Calculated properties

formula  symmetry  case  functional  remark  result
monoclinic HfO2  P21/c  Si on Hf's site next to interstitial H, charge -1, atom: O with 3 Hf at 2.06 to 2.11 Å, 2.0 Å from the defect  HSE06 ΔSCF on r2SCAN geometries  such values missed their lab check  oxygen 1s core-electron binding energy minus its value at the same site in the defect-free lattice -1.00 eV; O 1s core-level binding energy shift relative to the average over O sites in the perfect crystal -0.74 eV
Ru(0001), with a quarter layer of O in hcp hollows (2×2)  -  surface Ru atom (bonded to O and 9 Ru, and to I of the adsorbate; 1.1 Å below the adsorbate-free surface's top heavy atom; one of 3 alike) beside intact adsorbed HfI4, coverage 0.99 per nm²  PBEsol ΔSCF on r2SCAN+rVV10 geometries  its lab check passed, but had no case like this; partly dissociated, with a bond stretched by over 18%; a bond of the surface opens  Ru 3d5/2 binding energy (referenced to the Fermi level, calibrated to one measured line) 280.10 eV; XPS chemical shift of Ru 3d5/2 from the substrate component 0.10 eV
amorphous InGaZnO4  -  O atom (bonded to 2 In and 2 Ga; 3.67 Å from the defect) at an O vacancy holding one H (charge +1; as H on metal; the missing O was bonded to 3 In and 1 Zn; nearest metals Zn at 1.9 Å, In at 2.0 Å, In at 2.4 Å, In at 2.4 Å and Ga at 3.5 Å)  LAK on r2SCAN geometries  such values missed their lab check; a learned potential made the glass  electric quadrupole coupling constant C_Q of the O-17 nucleus -1.89 MHz
amorphous SiO$_{2}$ with 4.1 OH/nm²  -  inhibitor layer of (3-aminopropyl)triethoxysilane (bound by APTES + H* → SiC7H18NO2* + C2H6O), A = 1.45 nm², θ = 0.7 molecules nm⁻²  r2SCAN+rVV10  one patch of a glass that a learned potential made; the slab has a lower form  fraction of surface area covered by the molecules' vdW spheres 0.41; diameter of the largest gap in the layer 7.9 angstrom; ⟨z$_{top}$⟩ of the adsorbed molecules relative to the surface 3.9 angstrom